{"formula": "O vacancy near the amorphous Al₂O₃/amorphous InGaZnO₄ interface", "case": "depth in a-InGaZnO₄ = 6.6 Å, relative to interface 2", "xc": "TASK", "remark": "one site in one model; shallow levels aren't counted; includes a wider rearrangement of the stack; a lower structure may be missing", "stable charge with the Fermi level at the VBM of amorphous InGaZnO4 [e]": 2, "stable charge with the Fermi level at the CBM of amorphous InGaZnO4 [e]": 0.00}
{"formula": "Mg_Ga close to the interface of the a-SiO₂/a-InGaZnO₄ heterostructure, model no. 2", "case": "depth in a-InGaZnO₄ = 3.9 Å, relative to interface 1", "xc": "r2SCAN meta-GGA", "remark": "one site in one model; shallow levels aren't counted", "stable charge with the Fermi level at the VBM of amorphous InGaZnO4 [e]": 1, "stable charge with the Fermi level at the CBM of amorphous InGaZnO4 [e]": -1}
{"formula": "interstitial O near the interface of amorphous HfO2 on amorphous InGaZnO4", "case": "1.8 Å into the amorphous HfO2 from interface 1, bonded to 3 Hf at charge +2, bonded to 1 Ga + 2 Hf + 1 In at charge -2", "xc": "HSE06 hybrid DFT", "remark": "one site in one model; shallow levels aren't counted; a charge that is stable in HSE06 wasn't tried in r2SCAN; the defect moves or rebonds away from this site; its depth differs with its charge", "stable charge with the Fermi level at the VBM of amorphous InGaZnO4 [e]": 2, "stable charge with the Fermi level at the CBM of amorphous InGaZnO4 [e]": -2}